{"compound": "LiSbF4 (lithium tetrafluoroantimonate(III))", "space_group": "I4_1/a, No. 88", "method": "r2SCAN+rVV10", "Sb-s weight at the VB edge [%]": 40}
{"compound": "WSb2O6", "space_group": "P2_1/c, No. 14", "method": "r2SCAN+D4", "Sb-s weight at the VB edge [%]": 24}